First-principles data

| Formula | Space group | Functional | States at the Fermi level [per eV per atom] |
|---|---|---|---|
| Ag6Au2Al | C2/m | DFT-r2SCAN | 0.26 |
| CaPdSn2 | P2_1/m, No. 11 | DFT-r2SCAN | 0.39 |
| VNiSi | Pnma, No. 62 | DFT-r2SCAN | 0.24 |
| Yb3Pt2Ga9 | Immm, No. 71 | DFT-r2SCAN | 0.50 |
| GaAl2Ge | R3m, No. 160 | DFT-r2SCAN | 0.23 |
| SrIn | Pmma, No. 51 | DFT-r2SCAN | 0.45 |
| Rh2SbTe3 | Pm, No. 6 | DFT-r2SCAN | 0.46 |
| TaNb2Mo | I4/mmm, No. 139 | DFT-r2SCAN | 1.07 |
| Cu3OF5 | P-1 | DFT-r2SCAN | 0.15 |
| Sc2ZrRu3 | P-3m1, No. 164 | DFT-r2SCAN | 0.52 |
| AuBi2 | Fm-3m, No. 225 | r²SCAN+rVV10 | 0.27 |
| Eu3TiO6 | Cmc21 | DFT-r2SCAN | 1.02 |
| Zr4PdPt | Cmmm, No. 65 | DFT-r2SCAN | 0.49 |
| Ni4Ir2Pt3 | C2/m, No. 12 | DFT-r2SCAN | 0.96 |
| Mn3NiRh12 | P4/mmm, No. 123 | DFT-r2SCAN | 1.10 |
| NiRuGe | Cm, No. 8 | DFT-r2SCAN | 0.65 |
| Ca2Pd3AlSi4 | P-4m2, No. 115 | DFT-r2SCAN | 0.36 |
| TiCuZn | P-62m, No. 189 | DFT-r2SCAN | 0.48 |
| Sc3Ru2Ir | P-3m1, No. 164 | DFT-r2SCAN | 0.48 |
| Ti3Si2 | P4/mbm, No. 127 | DFT-r2SCAN | 0.75 |
| Ti6BeSb2 | P-62m, No. 189 | DFT-r2SCAN | 0.59 |
| Pd2PtB | Pmmn, No. 59 | DFT-r2SCAN | 0.36 |
| CrNiPdPt | I-4m2, No. 119 | DFT-r2SCAN | 0.90 |
| CaCu2GeSi | I4mm | DFT-r2SCAN | 0.29 |